Simulation summary

Within r2SCAN, LaIr3B in R3m is found to have a formation enthalpy of -0.68 eV/atom.